[r²SCAN] Sr4CaB3PN5 (P4/mmm), near configuration (remark: doubtful: the cells may differ in a second way, such as a distortion that only some of them made, so their differences needn't come from the stated change): interaction energy of the pair (negative for attraction) = 1.871 eV
[r2SCAN+SOC] LaAgIn5 (P4/mmm), Sr substituting for La, 1 in 4: density of states within about 0.4 eV of the Fermi level = 0.435 states/eV per atom
[r²SCAN] Ba2LaTaO6 (C2/m), scandium atom occupying a tantalum lattice site (ScTa), substituted fraction x = 1/4: lattice constant a = 10.59 Å, lattice constant b = 6.095 Å, lattice constant c = 6.168 Å, mean distance from the doped site to its 6 nearest neighbours = 2.103 Å, change in volume per atom = 0.591 %
[GGA-PBEsol] CsClF2(100) surface (C2/m), slab thickness = 12.5 Å: ionization potential = 6.88 eV
[AM05] Al6As5Se (C2/m) (remark: doubtful: it includes the strain energy of another functional's geometry): formation energy = -0.28 eV/atom
[HSE] ordered Pb2CdS1.5Se1.5(010) surface (C2/m), slab thickness = 18.5 Å: computed smallest direct gap = 1.194 eV
[GGA-PBEsol] VNiGa (P-6m2): lowest optical phonon at the zone centre (negative if imaginary) = 71.78 cm⁻¹
[r2SCAN+D3(BJ)+SOC] Mg3Y3Au2Cu (P31m), neutral gold vacancy (VAu), vs. pure elements, 27 atoms/cell (remark: doubtful: it includes the strain energy of another functional's geometry): formation energy = 2.86 eV